* TiVGeSi₃ (1 0 0) (space group C2), 8.2 Å thick film: PBE (remark: doubtful: it includes the strain energy of another functional's geometry) specific surface energy 1.77 J m⁻²
* Ni₄GeSi₃ (space group Pm): r²SCAN volume 12.2 A^3/atom
* CdZn₃O₄ (space group Pm): PBEsol volume 12.7 A^3/atom
* Rh₂SiGe (space group Pmc2₁): r²SCAN ΔE_f -0.68 eV per atom
* In2AlP2As (space group P3m1), Si substituting for P (next to 3 Al and 1 In), 1 in 8: RPBE+D3 (remark: doubtful: it includes the strain energy of another functional's geometry) substitution energy E_sub 1.81 eV
* spinel Hf₃N₄: LDA computed largest energy gap near the Fermi level 0.729 eV, computed occupied-unoccupied gap 0.729 eV; vs experiment: Hf3N4 (cubic Th3P4 type, I-43d): band gap = 1.8 eV (nearly direct; spectroscopy combined with theory, soft X-ray spectroscopy)
* rhombohedral MoS₂, sheet, 3L: PBE0@PBE computed smallest valence-to-conduction band gap at the same k-point 2.798 eV
* MgCu₂ZrC₂ (space group P4/mmm): PBE ΔE_f 0.09 eV per atom
* CoNiGeSi (space group Pmc2₁): PBEsol unit-cell parameter a 3.208 Å, cell parameter along the b axis 5.825 Å, lattice parameter c 5.243 Å, crystallographic density D_x 7.401 g/cm³, average nearest-neighbour interatomic distance 2.283 Å, shortest nearest-neighbor distance 2.271 Å
* HfTi2 (space group P-6m2), (11-20) surface, 9.3 Å film: PBEsol specific surface energy 2.07 J m⁻²
* NaGdSSe (112̄0) (space group R3m), 4.1 Å thick film: PBEsol average nearest-neighbour interatomic distance 2.642 Å, vertical distance between the film's topmost and bottommost nuclei 2.423 Å, shortest nearest-neighbor distance 2.559 Å
* HfZrCN (space group P3m1), (11-20) surface, 6.4 Å film: PBE average nearest-neighbour interatomic distance 2.146 Å, vertical distance between the film's topmost and bottommost nuclei 4.816 Å, shortest nearest-neighbor distance 2.089 Å
* Pt₅S₂Se₈ (space group P3̄m1), neutral selenium self-interstitial (Seᵢ), pure-element reservoirs, 45-atom supercell: PBE+D3(BJ) formation energy E_f 2.19 eV
* WPt₃ (1 0 0) (space group I4/mmm), 7.8 Å thick film: MACE-MPA-0 (machine-learned potential) specific surface energy 2.11 J m⁻²
* NiIr₃ (space group Pm3̄m): PBE total magnetic moment per atom 0.39 μB/atom
* TiGeSi (0 0 1) (space group C2/c), 10.9 Å thick film: r²SCAN average DOS within approximately ±0.2 eV of the Fermi level 0.624 states/eV per atom